| formula | space group | system | method | result |
|---|---|---|---|---|
| trigonal Zn₂HgS₂Se | P3m1, No. 156 | - | MACE-MPA-0 (machine-learned potential) | min. optical phonon freq. at Γ (imag. as negative) 32.75 1/cm |
| tetragonal Mo₃Fe₃Ga₂C₂ | P4̄m2, No. 115 | - | RPBE | density of states within about 0.2 eV of the Fermi energy 0.815 states/eV per atom; spin polarization P close to the Fermi level -27.38 %; largest local magnetic moment (spin contribution) 1.924 Bohr magnetons |
| MgZr2N3Cl | P4/mmm | - | PET-OMAD-S (machine-learned potential) | formation energy -1.57 eV/atom |
| monoclinic Cs₅RbBr₆ | P2/m, No. 10 | - | DFT (PBE) | electron band mass 0.33 mₑ |
| cubic GdRu₂ | Fd3̄m, No. 227 | -2.4% equibiaxial strain in (001) | DFT (LDA) | density of states within about 0.2 eV of the Fermi energy 1.092 states/eV per atom; spin polarization P close to the Fermi level 8.73 %; largest local magnetic moment (spin contribution) 6.782 Bohr magnetons; strain energy Es 6.178 meV per atom; avg. in-plane stress (+ = tension) -2.382 GPa |
| tetragonal Ge₂ZrTiO₆ | I4mm, No. 107 | - | DFT (PBEsol) | cell volume per atom 13.1 Å³/atom |
| rhombohedral Mg₂SnGeO₆ | R3, No. 146 | - | SevenNet-l3i5 (machine-learned potential) | cell volume per atom 10.9 Å³/atom |
| rock-salt ZrN | Fm3̄m, No. 225 | +1.2% equibiaxial strain in (001) | DFT (PBEsol) | min. optical phonon freq. at Γ (imag. as negative) 467.0 1/cm |
| rhombohedral VSe₂ | R3m, No. 160 | - | PBE+D3(BJ) | cell volume per atom 19.0 Å³/atom |
| TiAlO3 | R3c | - | MACE-MPA-0 (machine-learned potential) | min. optical phonon freq. at Γ (imag. as negative) 207.5 1/cm |
| monoclinic CrTi₂ZrN₄ | P2/m, No. 10 | - | DFT (PBEsol) | density of states within about 0.2 eV of the Fermi energy 0.481 states/eV per atom; spin polarization P close to the Fermi level 1.55 %; largest local magnetic moment (spin contribution) 1.780 Bohr magnetons |
| monoclinic TiV₃O₈ | P2/m, No. 10 | - | rSCAN | density of states within about 0.4 eV of the Fermi energy 0.402 states/eV per atom; spin polarization P close to the Fermi level 99.56 %; largest local magnetic moment (spin contribution) 1.307 Bohr magnetons |